Calculated properties

Compound  Space group  Case  Theory  Remark  Result
rhombohedral Sb2Te3  R-3m  Cu on Sb's site, with the pure elements as reservoirs  hybrid DFT (HSE06)  an unsure finite-size correction; not checked against measurements  formation energy for EF in the middle of the band gap -0.34 eV; formation energy at the VBM for charge state -2 0.13 eV
GaAlSb2  P-4m2  vanadium replacing gallium, ordered alloy, chemical potentials referenced to the elemental phases  rev-vdW-DF2 with HSE06 band edges  not checked against measurements  formation energy for EF in the middle of the band gap 1.67 eV; most stable charge state with the Fermi level at midgap 0.00 e
tetragonal perovskite BaTiO3  -  silver replacing titanium, μi = μi(pure element) for every species  rev-vdW-DF2 with HSE06 band edges  the perfect host is probably unstable at 0 K; not checked against measurements  formation energy for EF in the middle of the band gap 9.97 eV; most stable charge state with the Fermi level at midgap -2 e
rhombohedral YOF  -  chromium replacing yttrium, μi = μi(pure element) for every species  hybrid DFT (HSE06)  a hybrid suits this metal reservoir poorly; not checked against measurements  formation energy for EF in the middle of the band gap 5.61 eV; most stable charge state with the Fermi level at midgap 0.00 e; formation energy at the VBM for charge state +3 0.96 eV; formation energy at the VBM for charge state +2 1.58 eV; formation energy at the VBM for charge state +1 2.77 eV; formation energy at the VBM for charge state 0 5.61 eV
quartz-type GeO2  -  molybdenum replacing germanium, μi = μi(pure element) for every species  hybrid DFT (HSE06)  a hybrid suits this metal reservoir poorly; not checked against measurements  formation energy for EF in the middle of the band gap -0.03 eV
hexagonal InN  -  silicon replacing nitrogen, μi = μi(pure element) for every species  r2SCAN with HSE06 band edges  an unsure finite-size correction; not checked against measurements  formation energy for EF in the middle of the band gap 0.44 eV
cubic SrTiO3  Pm-3m  arsenic replacing oxygen, under the most favourable growth conditions for the dopant, Δμ_As = -0.14 eV and Δμ_O = -4.27 eV relative to the elemental phases  r2SCAN with HSE06 band edges  not checked against measurements  formation energy for EF in the middle of the band gap 1.17 eV
GaAl7N8  Cm  lithium at an interstitial site, ordered alloy, chemical potentials referenced to the elemental phases  r2SCAN with HSE06 band edges  a lower state may be missing; not checked against measurements  formation energy for EF in the middle of the band gap 1.13 eV; most stable charge state with the Fermi level at midgap 1 e
MgZnO2  Pmc21  Sc on Zn's site, an ordered alloy, with the pure elements as reservoirs  rev-vdW-DF2 with HSE06 band edges  not checked against measurements  formation energy for EF in the middle of the band gap -5.08 eV; most stable charge state with the Fermi level at midgap 1 e
MgZn7Se8  F-43m  cobalt replacing zinc, ordered alloy, 4b site with 4 Se nearest neighbors at an average distance of 2.47 Å, chemical potentials set to those of the pure elements  rev-vdW-DF2 with HSE06 band edges  not checked against measurements  formation energy for EF in the middle of the band gap 1.67 eV; most stable charge state with the Fermi level at midgap 0.00 e
wurtzite CdS  P63mc  iodine replacing sulfur, μi = μi(pure element) for every species  r2SCAN+rVV10 with HSE06 band edges  not converged with the cell's size; not checked against measurements  formation energy for EF in the middle of the band gap 0.28 eV; most stable charge state with the Fermi level at midgap 1 e
GaAl3P4  P-43m  copper replacing aluminum, ordered alloy, chemical potentials referenced to the elemental phases  r2SCAN with HSE06 band edges + a polaron self-interaction correction  not checked against measurements  formation energy for EF in the middle of the band gap 2.63 eV; most stable charge state with the Fermi level at midgap -1 e
rock-salt PbSe  Fm-3m  interstitial H, with the pure elements as reservoirs  r2SCAN+rVV10 with HSE06 band edges  not checked against measurements  formation energy for EF in the middle of the band gap 1.01 eV; most stable charge state with the Fermi level at midgap 1 e
Ge4Se3S  P-1  hydrogen at an interstitial site, ordered alloy, chemical potentials referenced to the elemental phases  r2SCAN+rVV10 with HSE06 band edges  a lower state may be missing; not checked against measurements  formation energy for EF in the middle of the band gap 0.65 eV; most stable charge state with the Fermi level at midgap 1 e
rhombohedral LiNbO3  R3c  cadmium replacing lithium, μi = μi(pure element) for every species  hybrid DFT (HSE06)  not checked against measurements  formation energy for EF in the middle of the band gap 1.90 eV; most stable charge state with the Fermi level at midgap 1 e; formation energy at the VBM for charge state +1 -0.66 eV; formation energy at the VBM for charge state 0 4.01 eV
ScAl7N8  Cm  niobium replacing aluminum, ordered-alloy cell, site 2a, N coordination number 4, mean distance to these N atoms 1.91 Å, with elemental reference states as the atomic chemical potentials  rev-vdW-DF2 with HSE06 band edges  not checked against measurements  formation energy for EF in the middle of the band gap 2.60 eV; most stable charge state with the Fermi level at midgap 2 e
ferroelectric LiTaO3  -  cobalt replacing tantalum, μi = μi(pure element) for every species  rev-vdW-DF2 with HSE06 band edges  not checked against measurements  formation energy for EF in the middle of the band gap 8.15 eV; most stable charge state with the Fermi level at midgap -2 e
Al8SbAs7  F-43m  carbon replacing aluminum, ordered alloy, 16e Wyckoff site, As3Sb1 coordination, average bond length 2.49 Å, chemical potentials of the pure elements  rev-vdW-DF2 with HSE06 band edges  not checked against measurements  formation energy for EF in the middle of the band gap 4.23 eV; most stable charge state with the Fermi level at midgap 1 e
Aurivillius-phase SrBi2Ta2O9  Cmc21  carbon replacing tantalum, μi = μi(pure element) for every species  hybrid DFT (HSE06)  a hybrid suits this metal reservoir poorly; not checked against measurements  formation energy for EF in the middle of the band gap 7.95 eV; most stable charge state with the Fermi level at midgap -1 e; formation energy at the VBM for charge state +3 5.05 eV; formation energy at the VBM for charge state -1 9.83 eV
Zn4SeS3  P-43m  carbon replacing sulfur, ordered alloy, chemical potentials referenced to the elemental phases  hybrid DFT (HSE06)  not checked against measurements  formation energy for EF in the middle of the band gap 5.89 eV; most stable charge state with the Fermi level at midgap -1 e; formation energy at the VBM for charge state +3 5.35 eV; formation energy at the VBM for charge state +2 5.68 eV; formation energy at the VBM for charge state +1 6.06 eV; formation energy at the VBM for charge state 0 6.46 eV
Ge4SeS3  P-1  molybdenum at an interstitial site, ordered alloy, chemical potentials referenced to the elemental phases  r2SCAN+rVV10 with HSE06 band edges  a lower state may be missing; not checked against measurements  formation energy for EF in the middle of the band gap 2.38 eV; most stable charge state with the Fermi level at midgap 0.00 e
Ga3AlP4  P-43m  lanthanum replacing aluminum, ordered alloy, chemical potentials referenced to the elemental phases  rev-vdW-DF2 with HSE06 band edges  not converged with the cell's size; not checked against measurements  formation energy for EF in the middle of the band gap 1.34 eV; most stable charge state with the Fermi level at midgap 0.00 e
Dy2O3  Ia-3  Sr on Dy's site, on the 8a site with 6 O neighbours at a mean 2.28 Å, with the pure elements as reservoirs  rev-vdW-DF2 with HSE06 band edges  the guest's 4f shell is frozen; not checked against measurements  formation energy for EF in the middle of the band gap 2.57 eV; most stable charge state with the Fermi level at midgap -1 e
cubic Sc2O3  Ia-3  interstitial Ti, with the pure elements as reservoirs  hybrid DFT (HSE06)  a lower state may be missing; a hybrid suits this metal reservoir poorly; not checked against measurements  formation energy for EF in the middle of the band gap 0.04 eV; most stable charge state with the Fermi level at midgap 3 e; formation energy at the VBM for charge state +4 -11.01 eV; formation energy at the VBM for charge state +3 -8.53 eV; formation energy at the VBM for charge state +2 -5.40 eV; formation energy at the VBM for charge state +1 -1.09 eV